- clean (110) facet of W, reaction HfCp2Me2 → Hf(C5H5)2Me* + Me* (HfCp2Me2 = bis(cyclopentadienyl)dimethylhafnium) at a full inhibitor layer of bis(dimethylamino)dimethylsilane (bound by SiMe2(NMe2)2 → SiC4H12N* + C2H6N*; 1.3 per nm²), 1.48 nm² surface unit cell, gas-phase pressure of 10 Pa: transition-state theory on optB88-vdW//r²SCAN+rVV10 (remark: not checked against measurements; an unconfirmed saddle; the inhibitors move aside, over an unknown barrier; the product can fall back, so it assumes a further step that takes 1 s; with estimated vibrations) log10 of the net turnover frequency in s⁻¹ at 150 °C, neglecting competing reactions -24.1, log10 of the net turnover frequency in s⁻¹ at 250 °C, neglecting competing reactions -22.6, log10 of the net turnover frequency in s⁻¹ at 350 °C, neglecting competing reactions -21.6
- clean (0001) facet of Ru, reaction [C2F3O2]* + HfCp(NMe2)3 → NMe2* + [C2F3O2]Hf(C5H5)(NMe2)2* (HfCp(NMe2)3 = (cyclopentadienyl)tris(dimethylamido)hafnium) at a full inhibitor layer of CF3COOH (bound by CF3COOH → C2O2F3* + ½ H2; 6.3 per nm²), less one molecule per cell,, 1.57 nm² surface unit cell, gas-phase pressure of 10 Pa: transition-state theory on rev-vdW-DF2//r²SCAN+rVV10 (remark: not checked against measurements; from a constrained structure, not a true saddle; the adsorbed precursor is ionized, so this holds only at about one per cell; the final products' energy is unknown; with estimated vibrations) log10 of the net turnover frequency in s⁻¹ at 150 °C, neglecting competing reactions -57.9, log10 of the net turnover frequency in s⁻¹ at 250 °C, neglecting competing reactions -48.2, log10 of the net turnover frequency in s⁻¹ at 350 °C, neglecting competing reactions -41.6
- amorphous SiO₂ with 4.1×10¹⁴ OH/cm², reaction O-H* + HfCpCl3 → O-HfCl3* + CpH (HfCpCl3 = trichloro(cyclopentadienyl)hafnium), 1.45 nm² surface unit cell, gas-phase pressure of 10 Pa: transition-state theory on HSE06-D3(BJ)//r²SCAN+rVV10 (remark: r2SCAN+rVV10 missed its lab check on sticking probabilities; includes a surface proton's move; one patch of a glass that a learned potential made; the adsorbed and transition states count from slightly different forms of the surface; the reference surface relaxed to a lower form; the slab has a lower form; with estimated vibrations) log10 of the net turnover frequency in s⁻¹ at 150 °C, neglecting competing reactions -2.8, log10 of the net turnover frequency in s⁻¹ at 250 °C, neglecting competing reactions -2.7, log10 of the net turnover frequency in s⁻¹ at 350 °C, neglecting competing reactions -2.7, log10 of the net turnover frequency in s⁻¹ at 450 °C, neglecting competing reactions -2.6
- amorphous Al₂O₃ with 7.2×10¹⁴ OH/cm², reaction O-H* + SiMe3(NMe2) → O-SiMe3* + HNMe2 (SiMe3(NMe2) = (dimethylamino)trimethylsilane), 1.11 nm² surface unit cell, gas-phase pressure of 10 Pa: transition-state theory on optB88-vdW//r²SCAN+rVV10 (remark: r2SCAN+rVV10 missed its lab check on sticking probabilities; a higher saddle may lie on the way; one patch of a glass that a learned potential made; the saddle may be that of another motion; the slab has a lower form) log10 of the net turnover frequency in s⁻¹ at 150 °C, neglecting competing reactions 1.3, log10 of the net turnover frequency in s⁻¹ at 250 °C, neglecting competing reactions 0.5, log10 of the net turnover frequency in s⁻¹ at 350 °C, neglecting competing reactions 0.0, log10 of the net turnover frequency in s⁻¹ at 450 °C, neglecting competing reactions -0.3
- amorphous TiO₂ with 4.1×10¹⁴ OH/cm², reaction [C2H3O2]* + Ru(tmm)(CO)3 → [C2H3O2]Ru(tmm)(CO)2* + CO (Ru(tmm)(CO)3 = tricarbonyl(trimethylenemethane)ruthenium) at a full inhibitor layer of acetic acid (bound by AcOH + OH* → C2H3O2* + H2O; 4.1 per nm²), 1.46 nm² surface unit cell, gas-phase pressure of 10 Pa: transition-state theory on HSE06-D3(BJ)//r²SCAN+rVV10 (remark: not checked against measurements; an unconfirmed saddle; one patch of a glass that a learned potential made; with estimated vibrations) log10 of the net turnover frequency in s⁻¹ at 150 °C, neglecting competing reactions -14.5, log10 of the net turnover frequency in s⁻¹ at 250 °C, neglecting competing reactions -11.9, log10 of the net turnover frequency in s⁻¹ at 350 °C, neglecting competing reactions -10.1
- H/O/TiN(111) with a full O layer on the next-layer N sites and an H:O ratio of 1:3, H sitting on O, reaction O-H* + AlMe3 → O-AlMe2* + CH4 (AlMe3 = trimethylaluminium), 0.93 nm² surface unit cell, gas-phase pressure of 10 Pa: transition-state theory on optB88-vdW//r²SCAN+rVV10 (remark: r2SCAN+rVV10 missed its lab check on sticking probabilities) log10 of the net turnover frequency in s⁻¹ at 150 °C, neglecting competing reactions 4.5, log10 of the net turnover frequency in s⁻¹ at 250 °C, neglecting competing reactions 4.4, log10 of the net turnover frequency in s⁻¹ at 350 °C, neglecting competing reactions 4.4, log10 of the net turnover frequency in s⁻¹ at 450 °C, neglecting competing reactions 4.4
- amorphous MoO₃, OH coverage 4.1 nm⁻² (native MoOx model), reaction O-H* + Ru(tmm)(CO)3 → O-Ru(CO)3(tmm·H)* (Ru(tmm)(CO)3 = tricarbonyl(trimethylenemethane)ruthenium) at a full inhibitor layer of acetic acid (bound by AcOH + OH* → C2H3O2* + H2O; 4.1 per nm²), less one molecule per cell,, 1.46 nm² surface unit cell, gas-phase pressure of 10 Pa: transition-state theory on rev-vdW-DF2//r²SCAN+rVV10 (remark: not checked against measurements; a structure isn't fully relaxed; from a constrained structure, not a true saddle; one patch of a glass that a learned potential made; the product can fall back, so it assumes a further step that takes 1 s; the reference layer relaxed to a lower form; with estimated vibrations) log10 of the net turnover frequency in s⁻¹ at 150 °C, neglecting competing reactions -9.2, log10 of the net turnover frequency in s⁻¹ at 250 °C, neglecting competing reactions -10.0, log10 of the net turnover frequency in s⁻¹ at 350 °C, neglecting competing reactions -10.6
- amorphous WO3 with 4.1 OH per nm² (a model of tungsten's native oxide), reaction O-H* + Hf(NO3)4 → O-Hf(NO3)3* + HNO3, 1.46 nm² cell, gas at 10 Pa: transition-state theory on HSE06-D3(BJ)//r²SCAN+rVV10 (remark: r2SCAN+rVV10 missed its lab check on sticking probabilities; a higher saddle may lie on the way; an upper limit; no saddle was found; one patch of a glass that a learned potential made; the path is probably at a poor site) log10 of the net turnover frequency in s⁻¹ at 150 °C, neglecting competing reactions 4.1, log10 of the net turnover frequency in s⁻¹ at 250 °C, neglecting competing reactions 4.0, log10 of the net turnover frequency in s⁻¹ at 350 °C, neglecting competing reactions 4.0, log10 of the net turnover frequency in s⁻¹ at 450 °C, neglecting competing reactions 3.8
- clean (110) facet of Mo, reaction MoCl5 → MoCl4* + Cl* at a full inhibitor layer of pinacolborane (bound by HBpin → BC6H12O2* + ½ H2; 2.6 per nm²), 1.54 nm² surface unit cell, gas-phase pressure of 10 Pa: transition-state theory on optB88-vdW//r²SCAN+rVV10 (remark: not checked against measurements; a product has no bond to the surface, and might desorb; an unconfirmed saddle; each molecule is taken to wait as the bound ion; the adsorbed precursor is ionized, so this holds only at about one per cell; the product can fall back, so it assumes a further step that takes 1 s; with estimated vibrations) log10 of the net turnover frequency in s⁻¹ at 250 °C, neglecting competing reactions -4.4, log10 of the net turnover frequency in s⁻¹ at 400 °C, neglecting competing reactions -1.5, log10 of the net turnover frequency in s⁻¹ at 550 °C, neglecting competing reactions -2.6
- Si(100)-(2×1), with one H on each dimer atom, reaction AsH3 → AsH2* + H* (opening one of the surface's Si-Si bonds), 1.18 nm² cell, gas at 10 Pa: transition-state theory on HSE06-D3(BJ)//r²SCAN+rVV10 (remark: r2SCAN+rVV10 missed its lab check on sticking probabilities) log10 of the net turnover frequency in s⁻¹ at 150 °C, neglecting competing reactions -15.7, log10 of the net turnover frequency in s⁻¹ at 250 °C, neglecting competing reactions -12.4, log10 of the net turnover frequency in s⁻¹ at 350 °C, neglecting competing reactions -10.2, log10 of the net turnover frequency in s⁻¹ at 450 °C, neglecting competing reactions -8.6
- H/Si₀.₅Ge₀.₅(100)-(2×1) (two H per dimer, one on each atom), reaction Si-H* + aniline → Si-NHPh* + H2, 1.22 nm² surface unit cell, gas-phase pressure of 10 Pa: transition-state theory on HSE06-D3(BJ)//r²SCAN+rVV10 (remark: r2SCAN+rVV10 missed its lab check on sticking probabilities; one random arrangement of the alloy) log10 of the net turnover frequency in s⁻¹ at 150 °C, neglecting competing reactions -13.3, log10 of the net turnover frequency in s⁻¹ at 250 °C, neglecting competing reactions -10.8, log10 of the net turnover frequency in s⁻¹ at 350 °C, neglecting competing reactions -9.1, log10 of the net turnover frequency in s⁻¹ at 450 °C, neglecting competing reactions -7.9
- amorphous HfO2 with 6.7 OH per nm², reaction MoOF4 → MoOF3* + F*, 1.19 nm² cell, gas at 10 Pa: transition-state theory on optB88-vdW//r²SCAN+rVV10 (remark: r2SCAN+rVV10 missed its lab check on sticking probabilities; a higher saddle may lie on the way; includes a rearrangement of the surface; one patch of a glass that a learned potential made; other bonds change too; the adsorbed molecule has a nearly broken bond; the product can fall back, so it assumes a further step that takes 1 s) log10 of the net turnover frequency in s⁻¹ at 150 °C, neglecting competing reactions -2.8, log10 of the net turnover frequency in s⁻¹ at 250 °C, neglecting competing reactions -2.4, log10 of the net turnover frequency in s⁻¹ at 350 °C, neglecting competing reactions -2.1, log10 of the net turnover frequency in s⁻¹ at 450 °C, neglecting competing reactions -2.0